Calculated properties

When the HfF3(PH3) + F channel of gas-phase HfF4(PH3) dissociation is calculated with r2SCAN-D4//ωB97X-D3(BJ) (remark: not checked against measurements), the bond dissociation energy at 0 K is 6.90 eV.
We ran r2SCAN on phosphorus incorporated on the silicon sublattice next to an oxygen vacancy in quartz (SiO2) in P3_221, trigonal (μ_tot(q = +3) = 0 μB, μ_tot(q = +2) = 1 μB, q = +3 in a metastable atomic configuration) (remark: the pair isn't bound at some charges; an unsure charge correction; the carrier changes its orbital on the way; one charge would lose its carrier to a band; from an extrapolated curve; such barriers missed their lab check, and real ones can be far lower) and found that its classical capture barrier from the configuration-coordinate curves (electron capture at charge +3) is 0.83 eV, its Marcus capture barrier (electron capture at charge +3) is 1.80 eV and its Marcus capture barrier (hole capture at charge +2) is 0.99 eV.